orthorhombic Sn4In4Sr3 in #71 was studied in r2SCAN, where its interband ε2 (0.5 eV) equals 56, its interband ε2 (0.75 eV) equals 40, its interband ε2 (1 eV) equals 37, its interband ε2 (1.25 eV) equals 37, its interband ε2 (1.5 eV) equals 30 and its interband ε2 (2 eV) equals 22.